{"compound": "Nb2In", "space_group": "I4/mmm", "method": "HSE06", "bulk modulus [GPa]": 144}